When Mg2Ni3Si Laves phase is calculated with AM05, the density of states within about 0.4 eV of the Fermi energy is 0.447 states/eV per atom. We ran LDA on the neutral Sn self-interstitial (Sn_i) in yttrium indium tin carbide (Y4InSnC2) [P-6m2] (32-atom cell) and found that its density of states within about 0.4 eV of the Fermi energy is 0.429 states/eV per atom.